Ru(CH3C(O)CHC(CH2)O)(acac)(CO)2 adsorbed on Ru(0001), acac: acetylacetonate by RPBE//rev-vdW-DF2 (remark: the same calculation in rev-vdW-DF2 missed its lab check) → ΔE_form (ref. Ru(s), CH4(g), H2O(g), H2(g)) 16.68 eV
OCFO adsorbed on Cu(111) by RPBE//rev-vdW-DF2 (remark: the same calculation in rev-vdW-DF2 missed its lab check) → E_f (vs. H2O(g), CH4(g), HF(g), H2(g)) 2.69 eV
CH3CH2CH2CH on the (111) surface of iridium by r²SCAN+rVV10//rev-vdW-DF2 (remark: the same calculation in rev-vdW-DF2 missed its lab check) → E_form using CH4 gas and H2 gas as references 2.27 eV
Cl_O in a-InGaZnO4, at an O site originally bonded to Ga at 1.92 Å, Zn at 1.94 Å, Zn at 1.99 Å, Zn at 2.06 Å, Fermi level at the conduction band minimum, against ½Cl2 and ½O2 by DD-PBE0 (remark: a learned potential made the glass; not checked against measurements; one site in one model) → formation energy at charge +1 2.04 eV, formation energy at charge -1 3.64 eV
Mo(NH3)F5 adsorbed on Mo/N-terminated β-Mo2N(001) by optB88-vdW//rev-vdW-DF2 (remark: the same calculation in rev-vdW-DF2 missed its lab check) → ΔE_form (ref. Mo(s), HF(g), NH3(g), H2(g)) -6.41 eV
OH on Br/Mo(110) at an Br precoverage of 5.3 atoms/nm², 1.12 nm² cell by RPBE//rev-vdW-DF2 (remark: the same calculation in rev-vdW-DF2 missed its lab check on clean surfaces) → E_form using H2O gas and H2 gas as references -0.45 eV, shift in adsorption energy vs. the clean surface (positive if weaker) 0.43 eV
CH3CHCH3 adsorbed on N/Ti-terminated TiN(100) by optB88-vdW//rev-vdW-DF2 (remark: the same calculation in rev-vdW-DF2 missed its lab check) → E_form using CH4 gas and H2 gas as references 1.67 eV
Ru(acac)(CO) adsorbed on Al-terminated RuAl(100), acac: acetylacetonate by optB88-vdW//rev-vdW-DF2 (remark: the same calculation in rev-vdW-DF2 missed its lab check) → ΔE_form (ref. Ru(s), CH4(g), H2O(g), H2(g)) 3.94 eV